Simulation summary

Formula & Case & Theory & Remark & ⁶⁷Zn NQCC (C_Q) [MHz] \\
\hline
amorphous InGaZnO$_{4}$ & Zn atom (bonded to 4 O at 1.91 to 2.02 Å), defect-free, melt-quenched sample 2 & HSE06 on r²SCAN geometries & such values missed their lab check; a learned potential made the glass & 21.9 \\